DFT results

Formula	Symmetry	Method	Result
monoclinic lead hafnium oxide	No. 12	MACE-MPA-0+D3(BJ) (machine-learned potential)	highest Gamma-point phonon wavenumber of the calculated cell 595.9 cm⁻¹
monoclinic Ba₂Cd	No. 12	PET-MAD-S 1.6 (machine-learned potential)	highest Gamma-point phonon wavenumber of the calculated cell 91.36 cm⁻¹
Mg2CdSnTe4	P2/m	r2SCAN meta-GGA	highest Gamma-point phonon wavenumber of the calculated cell 210.3 cm⁻¹
monoclinic Li₂SiSe₂S	No. 9	r2SCAN meta-GGA	highest Gamma-point phonon wavenumber of the calculated cell 550.4 cm⁻¹; mixing energy relative to Li₂SiSe₃ and Li₂SiS₃ in the Cc structure -2.631 meV per atom